Computed values

r²SCAN+U predicts that MgCoFeO4 in P4122 has an energy above hull of 34 meV/atom and a density of 4.75 g/cm³. r²SCAN with spin–orbit coupling gives CrMnB in C2/m a magnetic anisotropy constant of 0.32 MJ/m³ and a magnetic anisotropy energy of 0.028 meV per magnetic atom. DFT (r2SCAN) predicts that CeIrSi in P213 has a field gradient Vzz (Ir) of 36.8 ×10²¹ V/m², a field gradient's asymmetry (Ir) of 0.00, a quadrupole coupling size (Ir) of 727 MHz and a highest NQR line (Ir) of 363 MHz. r²SCAN with HSE06 band edges predicts that the Si self-interstitial (Si_{i}) in SrSiN2 in P2_1/c (in the growth that favours it most) (remark: further charges may be stable) has a formation energy with Fermi level at valence band top (charge +4) of 0.03 eV and a formation energy with Fermi level at valence band top (charge +3) of 0.99 eV. r²SCAN+rVV10 predicts that K3NpSb3Se8 in R-3m has a mean Bader basin volume (K) of 22.2 Å³, a mean Bader basin volume (Np) of 20.4 Å³, a mean Bader basin volume (Sb) of 22.3 Å³ and a mean Bader basin volume (Se) of 37.0 Å³. r²SCAN+rVV10 and r²SCAN predicts that CH2HgN5 in P2_1/c has a hole polaron mass of 4.5 m_e. r²SCAN with spin–orbit coupling gives electrons in KAs4O6(N3) in P6/mmm a highest power factor over relaxation time (300 K) of 4.4 ×10¹⁰ W/(m K² s). DFT (r2SCAN) gives VMnFeGa in F-43m a universal anisotropy index of 27.